Calculated properties

HSE run on zinc-blende Si0.5Ge0.5, Tc-for-Si substitution, ordered alloy, lowest-energy configuration for each charge state (remark: not checked against measurements) finished: (−1/0) thermodynamic transition level above the valence band edge = 0.43 eV, dε(0/-1)/dP, referenced to the VBM = -4 meV/GPa, ∂(E_CBM − ε(0/-1))/∂P = -13 meV/GPa
HSE06 on r2SCAN geometries run on amorphous In-Ga oxide (In:Ga = 1:2), Ga atom (bonded to 5 O; 2.89 Å from the defect) at interstitial H (charge +1; as a hydroxyl; nearest metals Ga at 2.5 Å, Ga at 2.6 Å, Ga at 2.8 Å, Ga at 2.9 Å and In at 3.1 Å) (remark: such values missed their lab check; a learned potential made the glass; includes a lasting rearrangement of the glass) finished: ⁷¹Ga NMR quadrupolar coupling parameter C_Q = 11.6 MHz
RPBE//rev-vdW-DF2 run on reaction Ir(MeCp)(cod)* → Ir(cyclo[C(CH2)CHCHCHCH])(cod)* + H* on Ir(211) precovered with 7.7 CO per nm², 1.82 nm² cell, cod: 1,5-cyclooctadiene (remark: any barrier to entering the layer is left out) finished: ETS relative to the gas-phase reactant = 2.13 eV
rev-vdW-DF2 run on adsorbed SiHI2 on Si-terminated TaSi2(10-12) carrying 9.2 pre-adsorbed Cl per nm², slab cell with a surface area of 1.53 nm² (remark: the surface itself rearranges; the layer rearranges into a higher form than its reference, and a lower one may exist; the layer has a lower arrangement that the search missed; may include a further rebuilding of the surface; the layer is metastable) finished: total net Bader charge summed over the adsorbate atoms = 0.10 e, Δφ on adsorption = -0.08 eV, wavenumber of the stiffest harmonic adsorbate mode = 2185 1/cm
harmonic transition-state theory on optB88-vdW//rev-vdW-DF2 run on CH3CH(CH3)CH3* → CH3CH(CH2)CH3* + H* step on Al-terminated D0₂₃-ZrAl3(110) (remark: the same calculation in rev-vdW-DF2 missed its lab check on barriers) finished: log10(kf/s⁻¹) at 200 °C = -2.1, log10(kf/s⁻¹) at 300 °C = 0.3, log10(kf/s⁻¹) at 400 °C = 2.0, log10 of the reverse rate constant in s⁻¹ at 300 °C, per site at unit coverages = 1.7, log10 of the reactive sticking coefficient at 300 °C = -11.2
r2SCAN+rVV10 run on adsorbate-free Al(111), band of the torsion of CH3 bonded to N (one mode per cell) at the reacting site after the step SiMe3(NMe2) → SiMe3* + NMe2*, 1.1 nm² per periodic cell (remark: not checked against measurements; the product may have lower forms) finished: IR intensity per cell from the dynamic dipole normal to the surface = 0.4 km/mol
RPBE run on diffusion of the pair of substitutional Mn and a vacancy on Al sites in bulk CsCl-type IrAl (remark: not checked against measurements) finished: migration barrier Em = 2.79 eV
r²SCAN run on hydroxylated α-Al2O3(0001), with 15.3 bridging OH per nm², one impact of a neutral 25 eV Ar atom, incident along the normal, aimed at a point 0.1 Å from the highest Al atom, on a line that passes 1.63 Å from H 0.8 Å above the top and 1.67 Å from H 0.8 Å above the top, slab at 0 K, at the moment of the greatest force on the projectile (remark: not checked against measurements; one trajectory, not a mean) finished: potential energy referenced to the undisturbed surface and a distant projectile = 14.31 eV
r2SCAN+rVV10 run on (101) surface of α-cristobalite SiO2 with 4.9 Q³ silanols per nm², reaction O-SiH2(NEt2)* + NH2 → O-SiH2(NEtCHMe)* + NH3 (hydrogen abstraction by a radical; following O-H* + SiH2(NEt2)2 → O-SiH2(NEt2)* + HNEt2; the grafted Si is bonded to one O of the surface), A_cell = 1.63 nm² finished: vibrational zero-point contribution to the energy barrier from the adsorbed state = -0.12 eV, zero-point energy correction to the adsorption energy before reaction = 0.09 eV
r2SCAN molecular dynamics run on AlF3, recoiling Al atom, α-AlF3 structure, bonded to 6 F, 176-atom cell at 0 K, kicked along [1 -0.81 -0.19 0.09], 38° from pointing at a bonded neighbour, on a line that passes 1.0 Å from the F atom 3.4 Å ahead (remark: not checked against measurements; from the kinematics of one head-on collision with a free atom) finished: minimum incident Xe ion energy to transfer the threshold displacement energy (any surviving defect) = 72.5 eV, threshold electron energy for any lasting knock-on damage = 370 keV
LAK on r2SCAN geometries run on amorphous indium gallium zinc oxide with an atomic ratio of In:Ga:Zn = 10:1:1, H on metal at an O vacancy holding one H (charge -1; with two electrons trapped on metals) (remark: such values missed their lab check, which had only other elements; a learned potential made the glass; most sites may ionize in a larger cell; some sites aren't minima in HSE06; some sites include a lasting rearrangement of the glass; most sites are probably less stable than at charge +1) finished: site-averaged ²H NMR quadrupolar coupling magnitude C_Q (23 sites) = 0.057 MHz, ²H quadrupole coupling e²qQ/h (C_Q), smallest magnitude among 23 sites = 0.035 MHz, max. absolute ²H QCC (C_Q, 23 sites) = 0.087 MHz, 1σ dispersion in the magnitude of C_Q (e²qQ/h) for ²H over 23 sites = 0.014 MHz, magnitude of the ²H quadrupole coupling constant C_Q (e²qQ/h), mean of 5 sites bonded to 1 In = 0.058 MHz, magnitude of the ²H quadrupole coupling constant C_Q (e²qQ/h), mean of 12 sites bonded to 2 In = 0.052 MHz
RPBE run on single Ti atom adsorbed on Cu(110) (remark: the same calculation in r2SCAN+rVV10 missed its lab check on barriers; the adatom is metastable, as it's lower once it enters or rearranges the surface) finished: activation barrier for atomic exchange between the adatom and the surface layer = 0.183 eV
PBEsol ΔSCF on HSE06 geometries run on non-crystalline HfO2 layer over a non-crystalline InGaZn4O7 underlayer, O atom (bonded to 4 Hf at 2.05 to 2.63 Å; 1.7 Å into the amorphous HfO2 from the interface) in a stack (remark: atoms' shifts narrowly missed their lab check; one small model of the interface) finished: core-level shift (CLS) of O 1s from its mean binding energy at interior sites of the amorphous HfO2 = 0.38 eV, initial-state ΔBE(O 1s) vs. mean line in the a-HfO2 interior = 0.31 eV, final-state term of ΔEB(O 1s) relative to the mean line inside the a-HfO2 = 0.07 eV
HSE06 on r2SCAN+rVV10 geometries run on a free-standing (10-10) film of 4 cation layers cut from hexagonal (P-3m1) La2O3, indexed on a 3.9 × 3.9 × 6.1 Å cell, 2×1 cell, with 2 H2O taken up on each face per 48 Å² cell (remark: not checked against measurements; the bare film is only metastable; sensitive to the arrangement of H) finished: ΔIP vs. bare film (bulk VBM reference, mean of both surfaces) = -0.10 eV
RPBE run on cubic trimolybdenum silicide (Pm-3n), structure type Cr3Si, tensile axis ∥ [110], other σij = 0 (remark: the same calculation in r2SCAN missed its lab check; in r2SCAN an instability sets in before the peak) finished: ideal tensile strength (ITS, first local maximum in true stress) = 28.8 GPa
r²SCAN run on Ge segregant at the Ti-terminated Mo(110)/TiN(111) coincidence interface, areal solute density 1/0.98 nm⁻², commensurate 14:13 surface cells, θ = 0.8°, ε(TiN) = 0.2%, -2.7% (remark: not checked against measurements; an idealized interface, with no sites tried inside the TiN) finished: ΔE_seg^s, bulk Mo substitutional site → Mo fracture surface (negative if segregation is favored) = -1.65 eV
r²SCAN run on amorphous gallium-zinc oxide (1:1 Ga:Zn), O atom (bonded to 2 Ga and 1 Zn; 3.97 Å from the defect) at an O vacancy holding one H (charge -1; as H on metal; the missing O was bonded to 2 Ga and 1 Zn; nearest metals Ga at 1.2 Å, Ga at 1.8 Å, Zn at 2.1 Å, Ga at 3.4 Å and Ga at 3.7 Å) (remark: such values missed their lab check; a learned potential made the glass; metals trap two of the electrons) finished: ¹⁷O quadrupole coupling constant (C_Q) = 5.72 MHz, electric field gradient asymmetry parameter = 0.09
r²SCAN run on cubic ruthenium monosilicide (Pm-3m), He at a vacancy trap on the Si sublattice, 8 Ru and 6 Si around the helium atom finished: smallest ħω of the three localized He modes in a rigid host lattice = 64 meV, energy quantum of the second-highest of the three localised helium vibrations with the host held fixed = 64 meV, highest vibrational mode energy ħω of He (host atoms fixed) = 64 meV
r2SCAN on HSE06 geometries run on B4 zinc oxide, Tc-for-Zn substitution, charge +1, spin 2, about Cs symmetry, nucleus: Tc with 5 O at 2.05 to 2.19 Å, part of the defect and with the most spin finished: N↑ − N↓ in the atom's Voronoi cell = 3.168 electrons
r2SCAN+rVV10 run on single C atom on a pristine freestanding h-BN monolayer, landing-site geometry finished: perpendicular distance to the sheet mid-plane = 1.74 angstrom, AIM atomic charge q(C) = -0.23 e, m_C within the PAW augmentation sphere = 0.84 Bohr magnetons, nearest-neighbor distance from guest C to sheet N = 1.69 angstrom, maximum displacement of the membrane atoms = 0.16 angstrom, net spin magnetisation = 2 Bohr magnetons
ωB97M-V/SMD//B3LYP-D4 run on H3PO4-mediated Sc–N bond scission in the ScN model cluster ScF2(H2O)-NHSc(OH)2(H2O) in water, plus 3 explicit H2O, etchant conc. 1 M, route beginning with attachment of the incoming group to the metal (remark: this method missed its lab check; the metal has fewer neighbors than in many solids, so may react far more easily than its film; the metal may hold too few waters; ωB97M-V's barriers on metals are below measured ones; forms with a further bridge, which can be much lower, were left out) finished: Gibbs energy of activation at 25 °C taken as the largest increase from the reactants or any preceding minimum on or off the reaction path = 61.0 kJ mol⁻¹, lg(k/s⁻¹) per bond from Eyring theory at 25 °C and c(etchant) = 1 mol/L = 2.1
r²SCAN run on hexagonal gallium nitride, B-for-Ga substitution paired with the N self-interstitial, charge +3, Cs symmetry, local vibrational mode: the 5th highest of 13, mostly of atoms other than the defect's N and B finished: isotopic shift in harmonic frequency on replacing the defect's ¹⁴N with ¹⁵N = -1.8 1/cm
DD-PBE0 on HSE06 geometries run on monoclinic zirconia, C-for-O substitution paired with a Ta-for-Zr substitution, charge 0, spin 1/2, on the O site with 4 Zr at a mean 2.21 Å, about C1 symmetry, nucleus: Ta with 6 O at 1.95 to 2.28 Å and 1 C at 2.04 Å, part of the defect, 2.04 Å from the atom with the most spin (remark: this charge is never the stable one) finished: N↑ − N↓ in the atom's Voronoi cell = -0.008 electrons
HSE run on interstitial H near the interface of HfO2 on GaN(0001), 1.2 Å into the GaN from interface 1, the Ga face, (0001), of GaN against HfO2, bonded to 1 N at charge +1, bonded to 1 Ga + 1 Hf at charge -1 (remark: one site in one model; includes a wider rearrangement of the stack; the H stays a proton, with its electrons on the stack's own atoms; its depth differs with its charge; this method missed its lab check) finished: effective correlation energy U (negative for negative-U behavior), charge state 0 = -1.53 eV
r²SCAN run on amorphous indium gallium zinc oxide with an atomic ratio of In:Ga:Zn = 1:4:1, H atom (of a hydroxyl; nearest O at 0.989 and 1.72 Å; its O has Ga at 1.91 Å (which has 4 O), Zn at 2.19 Å (4 O), In at 2.37 Å (6 O)) at interstitial H (charge +1; as a hydroxyl; nearest metals Ga at 2.3 Å, Zn at 2.3 Å, Ga at 2.4 Å, Ga at 2.5 Å and In at 2.8 Å) (remark: such values missed their lab check, which had only other elements; a learned potential made the glass) finished: ²H quadrupole coupling C_Q (eQV_zz/h) = 0.215 MHz, electric field gradient asymmetry parameter = 0.04
ωB97M-V/SMD//B3LYP-D4 run on the aqueous oxidation of the Si-H bond of SiH2(CH3)-H (a cluster model of hydrogen-rich SiC or SiCO) by HO2⁻, 3 further explicit waters, etchant at 1 mol/L, multistep oxidation (remark: this method missed its lab check) finished: Gibbs energy of activation at 25 °C taken as the largest increase from the reactants or any preceding minimum = 87.6 kJ mol⁻¹, lg(k/s⁻¹) per bond from Eyring theory at 25 °C and c(etchant) = 1 mol/L = -2.6, log10 of the dilute-limit bimolecular TST rate constant per bond in M⁻¹ s⁻¹ at 25 °C = -2.6
HSE06 on r2SCAN geometries run on amorphous In-Ga oxide (In:Ga = 1:5), O atom (bonded to 1 In and 2 Ga; 3.78 Å from the defect) at interstitial H (charge -1; as H on metal; nearest metals Ga at 1.5 Å, Ga at 2.6 Å, Ga at 2.7 Å, In at 2.8 Å and Ga at 3.1 Å) (remark: such values missed their lab check; a learned potential made the glass; usually not the lowest form at this charge; includes a lasting rearrangement of the glass) finished: ¹⁷O quadrupole coupling constant (C_Q) = 5.07 MHz
r2SCAN on HSE06 geometries run on sinoite (disilicon dinitride oxide), N-on-O antisite defect paired with a N-on-O antisite defect, charge +1, spin 1/2, about Cs symmetry, nucleus: N with 1 N at 1.37 Å and 2 Si at 1.84 Å, part of the defect and with the most spin finished: ¹⁴N quadrupole coupling constant e²qQ/h = 3.74 MHz, N↑ − N↓ in the atom's Voronoi cell = 0.493 electrons
optB88-vdW//rev-vdW-DF2 run on breakup of surface-bound Mo(C6H6)2 into adsorbed Mo(C6H6) and C6H6 fragments on the (321) face of molybdenum already carrying 10.8 NH per square nanometer, slab cell with a surface area of 1.67 nm² (remark: the same calculation in rev-vdW-DF2 missed its lab check on clean surfaces' barriers; an adsorbed state may be short-lived; it may split as it lands; a lower path may have been missed) finished: reaction barrier measured from the adsorbed reactant = 1.07 eV
ωB97X-D3(BJ) run on the product complex of the gas-phase ligand exchange WO2Cl2 + In(CH3)3 → WO2(CH3)Cl + In(CH3)2Cl, singlet finished: W-Cl internuclear distance for the bond broken in going from reactants to products = 2.57 angstrom, tungsten-chlorine bond order from Mayer analysis for the bond that the reaction breaks = 0.50, In-C internuclear distance for the bond broken in going from reactants to products = 5.03 angstrom, indium-carbon bond order from Mayer analysis for the bond that the reaction breaks = 0.00, distance between the W and C atoms that become bonded in the reaction = 2.11 angstrom, Mayer bond order of the W–C bond formed in the reaction = 1.05
ωB97X-D3(BJ) run on the gas-phase ligand exchange RhCl3 + SiH3N(CH3)2 → Rh(N(CH3)2)Cl2 + SiH3Cl (remark: a ground state's spin is unsure) finished: distance between the Rh and Cl atoms of the reacting bond in the first reactant = 2.16 angstrom, Mayer's bond order for the reacting rhodium-chlorine bond in the first-listed reactant = 1.09, q(Rh) (Hirshfeld, reactant 1) = 0.47 e
HSE06 on r2SCAN geometries run on amorphous indium-gallium oxide (1:1 In:Ga), O atom (bonded to 2 In and 1 Ga at 1.84 to 2.20 Å), quenched sample no. 6, free of defects (remark: such values missed their lab check; a learned potential made the glass) finished: ¹⁷O quadrupole coupling constant (C_Q) = 6.30 MHz